{"formula": "reaction PhEt* → cyclo[C(CHCH3)CHCHCHCHCH]* + H* on Mo(111)", "case": "PhEt: ethylbenzene", "xc": "RPBE//rev-vdW-DF2", "activation barrier from the adsorbed reactant [eV]": 0.33, "energy of the transition state relative to the gas-phase reactant [eV]": 0.25}
{"formula": "the reaction HCOOH* → HCO* + OH* on Ru(0001) precovered with 1.3 (EtCp) per nm²", "case": "1.59 nm² cell", "xc": "optB88-vdW//rev-vdW-DF2", "remark": "the same calculation in rev-vdW-DF2 missed its lab check on clean surfaces' barriers", "activation barrier from the adsorbed reactant [eV]": 0.17}
{"formula": "splitting of SiH₃SiH₂SiH₂* into SiH₂SiH₂* + SiH₃* on the mixed nickel/silicon-terminated NiSi(111) surface", "xc": "r²SCAN+rVV10//rev-vdW-DF2", "remark": "the same calculation in rev-vdW-DF2 missed its lab check", "activation barrier from the adsorbed reactant [eV]": 0.48}
{"formula": "SiH₂OC(CH₃)(CHC(CH₃)(O))(ads) → SiHOC(CH₃)(CHC(CH₃)(O))(ads) + H(ads) on Co(0001)", "xc": "optB88-vdW//rev-vdW-DF2", "remark": "the same calculation in rev-vdW-DF2 missed its lab check; the barrier may be far too high, as the path may not begin at the reactant's lowest pose", "activation barrier from the adsorbed reactant [eV]": 0.25}
{"formula": "splitting of IrH(PF₃)* into IrH* + PF₃* on the mixed aluminum/iridium-terminated IrAl(110) surface", "xc": "r²SCAN+rVV10//rev-vdW-DF2", "remark": "the same calculation in rev-vdW-DF2 missed its lab check; only an estimate, as no saddle converged", "activation barrier from the adsorbed reactant [eV]": 1.00}
{"formula": "splitting of CCCCC* into CCC* + C2* on the mixed aluminum/rhodium-terminated RhAl(110) surface", "xc": "RPBE//rev-vdW-DF2", "activation barrier from the adsorbed reactant [eV]": 1.90}
{"formula": "reaction EtCpH* → (EtCp)* + H* on Si-terminated NiSi2(111)", "case": "EtCpH: 1-ethylcyclopentadiene", "xc": "RPBE//rev-vdW-DF2", "activation barrier from the adsorbed reactant [eV]": 0.93, "energy of the transition state relative to the gas-phase reactant [eV]": 0.72}
{"formula": "Cl atom transfer from adsorbed SiClF to the Si-terminated CoSi₂(111) surface, leaving SiF*", "xc": "r²SCAN+rVV10//rev-vdW-DF2", "remark": "the same calculation in rev-vdW-DF2 missed its lab check", "activation barrier from the adsorbed reactant [eV]": 0.90}
{"formula": "elementary step Ru(PF₃)₂* + * → Ru(PF₃)* + PF₃* on Al-terminated RuAl(100)", "xc": "RPBE//rev-vdW-DF2", "activation barrier from the adsorbed reactant [eV]": 1.79}
{"formula": "reaction of adsorbed Ti(NH₃)Br to give adsorbed Ti(HBr)(NH₂) on a slab of TiN(100) terminated by N/Ti", "xc": "r²SCAN+rVV10//rev-vdW-DF2", "remark": "the same calculation in rev-vdW-DF2 missed its lab check; a lower path, on which other bonds change too, may exist", "activation barrier from the adsorbed reactant [eV]": 2.63}
{"formula": "loss of one Cl atom from adsorbed HfHNCl to the Hf/N-terminated HfN(100) surface, leaving HfHN* and Cl*", "xc": "rev-vdW-DF2", "remark": "this method missed its lab check; the program warned about an electronic state", "activation barrier from the adsorbed reactant [eV]": 0.86}
{"formula": "decomposition of adsorbed CCO to adsorbed CO and adsorbed atomic carbon on the Pt(111) surface", "xc": "optB88-vdW//rev-vdW-DF2", "remark": "the same calculation in rev-vdW-DF2 missed its lab check", "activation barrier from the adsorbed reactant [eV]": 0.90}
{"formula": "the reaction cyclo[CH2CH2CH2CH2CH2CH2CHCH]* → cyclo[CH2CH2CH2CHCH2CH2CHCH]* + H* on Ir(211)", "xc": "rev-vdW-DF2", "remark": "this method missed its lab check", "activation barrier from the adsorbed reactant [eV]": 0.61, "energy of the transition state relative to the gas-phase reactant [eV]": -1.77}
{"formula": "elementary step CH₂CCH₂* → CH₂CCH* + H* on β-Mo₂N(001) (Mo/N termination)", "xc": "r²SCAN+rVV10//rev-vdW-DF2", "remark": "the same calculation in rev-vdW-DF2 missed its lab check", "activation barrier from the adsorbed reactant [eV]": 0.56, "energy of the transition state relative to the gas-phase reactant [eV]": -2.69}
{"formula": "I atom transfer from adsorbed SiClI to the Si-terminated NbSi₂(101̄2) surface, leaving SiCl*", "xc": "rev-vdW-DF2", "remark": "this method missed its lab check; the saddle has no imaginary mode on a rigid slab; the surface itself rearranges; the top lies below the separated reactants or products", "activation barrier from the adsorbed reactant [eV]": -0.03}
{"formula": "loss of one H atom from adsorbed AlHF to the W(110) surface, leaving AlF* and H*", "xc": "optB88-vdW//rev-vdW-DF2", "remark": "the same calculation in rev-vdW-DF2 missed its lab check", "activation barrier from the adsorbed reactant [eV]": 0.09}